Formula & System & Theory & Remark & Result \\
\hline
the a fault with a vector of about [0.7 -0.7 0.5], which began as the antiphase boundary on (1 1 0) with displacement vector 1/2[1 -1 1] in CsCl-type NiAl & - & PBEsol + Landauer transport & the same calculation in r2SCAN missed its lab check on pure metals' clean boundaries; it slid to another displacement vector as it relaxed & specific resistance 0.344 fΩ m²; mean electron reflection probability 26.2 %; Landauer conductance per area 0.7620 ×10¹⁵ S/m² \\
the Σ3 (552)/(112)[1-10] asymmetric tilt grain boundary in bcc W & - & LAK + Landauer transport & the same calculation in r2SCAN missed its lab check & specific resistance 1.80 fΩ m²; mean electron reflection probability (incident from the (552) grain) 56.3 %; mean electron reflection probability (incident from the (112) grain) 57.0 %; Landauer conductance per area 0.3141 ×10¹⁵ S/m² \\
fcc Cu(111)/CsCl-type RuAl(110) interface & listed bottom to top, 18:8 surface-cell match, strain ≤ 1.3%, close-packed rows parallel & LDA + Landauer transport & the same calculation in r2SCAN missed its lab check on sharp joins of pure metals; an idealized interface; its magnetic state is unsure & specific resistance 0.997 fΩ m²; mean electron reflection probability (incident from the lower Cu) 50.6 %; mean electron reflection probability (incident from the upper RuAl) 59.5 %; Landauer conductance per area 0.5522 ×10¹⁵ S/m² \\
the fcc Cu(111) / Si-terminated fluorite CoSi2(111) junction & listed from the bottom up, matched at 7:3 surface cells, strained by up to 1.4%, each crystal's close-packed rows turned from the last one's by 11° & PBEsol + Landauer transport & the same calculation in r2SCAN missed its lab check on sharp joins of pure metals; an idealized interface & specific resistance 1.68 fΩ m²; mean electron reflection probability (incident from the lower Cu) 67.3 %; mean electron reflection probability (incident from the upper CoSi2) 55.8 %; Landauer conductance per area 0.3657 ×10¹⁵ S/m² \\
N-terminated rock-salt TaN(111) / CsCl-type NiAl(110) junction & lower crystal first, 11:8 ratio of surface cells, max. strain 1.8%, 8° between close-packed directions of adjacent crystals & PBEsol + Landauer transport & the same calculation in r2SCAN missed its lab check on sharp joins of pure metals; an idealized interface & specific resistance 3.41 fΩ m²; mean electron reflection probability (incident from the lower TaN) 85.7 %; mean electron reflection probability (incident from the upper NiAl) 77.0 %; Landauer conductance per area 0.2387 ×10¹⁵ S/m² \\
asymmetric 38.8° grain boundary (-8 -11 10)/(16 -5 -2) (Σ95) in CsCl-type RuAl & - & LAK + Landauer transport & the same calculation in r2SCAN missed its lab check on pure metals' clean boundaries; a form of nearly equal energy has another resistance & specific resistance 1.63 fΩ m²; mean electron reflection probability (incident from the (-8 -11 10) grain) 69.6 %; mean electron reflection probability (incident from the (16 -5 -2) grain) 67.8 %; Landauer conductance per area 0.4203 ×10¹⁵ S/m² \\
C54 TiSi2(001) / CsCl-type RhAl(110) junction & lowermost crystal listed first, lattice-matched at 5:8 surface cells with up to 1% strain, close-packed rows rotated in plane by 23° from the preceding crystal's, axes a, b, c in order of increasing length & r2SCAN + Landauer transport & this method missed its lab check on sharp joins of pure metals; an idealized interface & specific resistance 4.76 fΩ m²; mean electron reflection probability (incident from the lower TiSi2) 72.5 %; mean electron reflection probability (incident from the upper RhAl) 65.1 %; Landauer conductance per area 0.1447 ×10¹⁵ S/m² \\
Σ3 [1$\bar{1}$0] (55$\bar{1}$)/(117) asymmetric tilt boundary in fcc copper & - & r2SCAN + Landauer transport & this method missed its lab check & specific resistance 0.105 fΩ m²; mean electron reflection probability (incident from the (55-1) grain) 12.4 %; mean electron reflection probability (incident from the (117) grain) 9.11 %; Landauer conductance per area 1.022 ×10¹⁵ S/m² \\
Σ13 (001) twist grain boundary in fcc Rh & - & PBEsol + Landauer transport & the same calculation in r2SCAN missed its lab check & specific resistance 0.410 fΩ m²; mean electron reflection probability 49.2 %; Landauer conductance per area 1.200 ×10¹⁵ S/m² \\
fcc Cu(111) / Mo-terminated A15 Mo3Si(001) junction & lower crystal first, 17:4 ratio of surface cells, max. strain 1.9%, 7° between close-packed directions of adjacent crystals & r2SCAN + Landauer transport & this method missed its lab check on sharp joins of pure metals; an idealized interface; a lower structure may exist & specific resistance 1.91 fΩ m²; mean electron reflection probability (incident from the lower Cu) 69.9 %; mean electron reflection probability (incident from the upper Mo3Si) 58.0 %; Landauer conductance per area 0.3356 ×10¹⁵ S/m² \\
Σ61 (954)[-111] symmetric tilt grain boundary in bcc Ta & - & LAK + Landauer transport & the same calculation in r2SCAN missed its lab check; may depend on the cell's size & specific resistance 0.557 fΩ m²; mean electron reflection probability 47.8 %; Landauer conductance per area 0.8578 ×10¹⁵ S/m² \\
film of nitrogen-terminated, (111)-oriented rock-salt TiN, 7 atomic planes thick, between two (110) faces of C11b-phase MoSi$_2$ & layers named in order from the bottom, domain matching 3:7:3 in surface cells, strain within 0.8%, close-packed rows offset in azimuth by 19° then 19° relative to the preceding layer & PBEsol + Landauer transport & the same calculation in r2SCAN missed its lab check on sharp joins of pure metals; an idealized interface; sensitive to the cell, as the crystal has few channels & specific resistance 11.4 fΩ m²; mean electron reflection probability 58.1 %; Landauer conductance per area 0.05108 ×10¹⁵ S/m² \\
fcc Cu(111) / bcc Mo(110) junction & lower crystal first, 10:8 ratio of surface cells, max. strain 0.9%, 6° between close-packed directions of adjacent crystals & PBEsol + Landauer transport & the same calculation in r2SCAN missed its lab check; an idealized interface & specific resistance 1.39 fΩ m²; mean electron reflection probability (incident from the lower Cu) 60.0 %; mean electron reflection probability (incident from the upper Mo) 63.2 %; Landauer conductance per area 0.4431 ×10¹⁵ S/m² \\
asymmetric 50.1° grain boundary (2 -3 0)/(-2 8 -7) (Σ39) in CsCl-type RhAl & - & LAK + Landauer transport & the same calculation in r2SCAN missed its lab check on pure metals' clean boundaries & specific resistance 4.56 fΩ m²; mean electron reflection probability (incident from the (2 -3 0) grain) 65.4 %; mean electron reflection probability (incident from the (-2 8 -7) grain) 64.7 %; Landauer conductance per area 0.1424 ×10¹⁵ S/m² \\
bcc Mo(001) / Ru-terminated CsCl-type RuAl(001) junction & listed bottom to top, strain ≤ 2.8%, close-packed rows parallel & r2SCAN + Landauer transport & this method missed its lab check on sharp joins of pure metals; an idealized interface & specific resistance 3.75 fΩ m²; mean electron reflection probability (incident from the lower Mo) 83.0 %; mean electron reflection probability (incident from the upper RuAl) 83.4 %; Landauer conductance per area 0.2218 ×10¹⁵ S/m² \\
the fcc Cu(111) / C49 HfSi2(001) junction & listed from the bottom up, matched at 19:4 surface cells, strained by up to 1.9%, each crystal's close-packed rows turned from the last one's by 1° & LAK + Landauer transport & the same calculation in r2SCAN missed its lab check on sharp joins of pure metals; an idealized interface; may not be converged & specific resistance 5.31 fΩ m²; mean electron reflection probability (incident from the lower Cu) 87.2 %; mean electron reflection probability (incident from the upper HfSi2) 65.0 %; Landauer conductance per area 0.1434 ×10¹⁵ S/m² \\